## WSe₂ (2H polytype, P63/mmc) containing 6.7×10²⁰ Si atoms per cm³ on 2.08% of its Se lattice sites, non-SOC calculation, bulk layered phase, ordered array of charge-neutral dopants, undoped lattice constants from r2SCAN+rVV10
HSE06 on r2SCAN+rVV10 geometries results
remark: not checked against measurements
shift of the lowest VBM sublevel (doped − undoped): -0.066 eV
spectral weight (SW) of the lowest of the levels split from the top of the valence band: 90 %
dopant-induced energy shift of the second-lowest-lying state split from the valence-band edge: 1.166 eV
spectral weight (SW) of the second lowest of the levels split from the top of the valence band: 8 %

## amorphous In-Zn oxide (In:Zn = 1:2), In atom (bonded to 5 O; 4.00 Å from the defect) at interstitial H (charge -1; as H on metal; nearest metals Zn at 1.6 Å, Zn at 1.7 Å, In at 2.8 Å, Zn at 2.8 Å and Zn at 3.3 Å)
r2SCAN meta-GGA results
remark: such values missed their lab check, which had only other elements; a learned potential made the glass; usually not the lowest form at this charge
quadrupole coupling constant C_Q of ¹¹⁵In: -109 MHz
EFG asymmetry parameter η: 0.80